When holes in CsAuS (Cmcm) is calculated with r2SCAN + spin-orbit coupling, the Seebeck coefficient at 900 K (doping 1e+18 per cm³) is 714 μV/K, the Seebeck coefficient at 900 K (doping 1e+19 per cm³) is 516 μV/K, the Seebeck coefficient at 900 K (doping 1e+20 per cm³) is 321 μV/K and the Seebeck coefficient at 900 K (doping 1e+21 per cm³) is 150 μV/K.
We ran r2SCAN on bismuth orthoborate (BiBO$_3$) (P2$_1$/c) and found that its rms displacement at 298 K (Bi, a) is 0.086 Å, its rms displacement at 298 K (Bi, b) is 0.084 Å, its rms displacement at 298 K (Bi, c) is 0.084 Å, its rms displacement at 298 K (B, a) is 0.087 Å, its rms displacement at 298 K (B, b) is 0.085 Å and its rms displacement at 298 K (B, c) is 0.093 Å.
When strontium nickelate (SrNiO$_3$) (P6$_3$mc) is calculated with HSE06, the electronic permittivity is 5.26, the refractive index is 2.29, the birefringence is 0.763, the reflectance below the gap is 0.154 and the electronic polarisability is 8.38 Å³ per formula unit.
We ran r2SCAN on Ca$_6$Sn$_2$Ge (P$\bar{6}$2m) (300 K) and found that its lattice thermal conductivity within one 100 nm grain (a) is 1.0 W/(m K), its lattice thermal conductivity within one 100 nm grain (b) is 1.0 W/(m K) and its lattice thermal conductivity within one 100 nm grain (c) is 1.2 W/(m K).